HSE06 run on Ba2InPPb (space group P21/m), (010) face, film thickness 4.7 Å (remark: doubtful: this k-mesh is coarse for a metal) finished: electron affinity = 1.91 eV